First-principles data

formula, symmetry, case, functional, a-axis lattice thermal conductivity of a single 100 nm grain [W m⁻¹ K⁻¹], intragrain lattice thermal conductivity along b for a grain size of 100 nm [W m⁻¹ K⁻¹], intragrain lattice thermal conductivity along c for a grain size of 100 nm [W m⁻¹ K⁻¹]
InSiP3, No. 62, calculated at 300 K, r2SCAN, 2.6, 3.8, 1.3
Ba3SrCa2Te6, No. 12, calculated at 600 K, r2SCAN+rVV10, 1.6, 1.6, 1.6
RbPd2F5, Imma, at 300 K, r2SCAN, 0.65, 1.4, 1.0
Ag2SiTe3, Cmc21, at 300 K, r2SCAN+rVV10, 0.38, 0.41, 0.42
Ba2RhNbO6, No. 194, calculated at 300 K, r2SCAN, 3.3, 3.3, 3.1
NiGe3P4, I-42m, at 600 K, r2SCAN, 11, 11, 9.4
Mn5CrO8, No. 12, calculated at 600 K, r2SCAN+U, 4.1, 4.9, 5.1
AuSbO3, C2/m, at 600 K, r2SCAN, 5.0, 3.5, 4.8
InAlSeS2, Cmc21, at 600 K, r2SCAN+rVV10, 2.4, 0.39, 1.9
BaCaMnTe3, No. 62, calculated at 300 K, r2SCAN+rVV10, 0.66, 0.92, 0.61
In2SbP, No. 122, calculated at 600 K, r2SCAN+rVV10, 2.7, 2.7, 2.4
chalcopyrite lithium indium telluride, No. 122, calculated at 300 K, r2SCAN+rVV10, 2.0, 2.0, 2.5
SrZn2Ti2O7, Imm2, at 600 K, r2SCAN, 3.4, 2.2, 2.1
MgFeV(P2O7)2, No. 1, calculated at 300 K, r2SCAN+U, 2.7, 2.2, 2.0
AgMg2AlSe4, No. 121, calculated at 300 K, r2SCAN+rVV10, 1.4, 1.4, 1.5
RbEuO2, No. 166, calculated at 300 K, r2SCAN, 6.4, 6.4, 2.8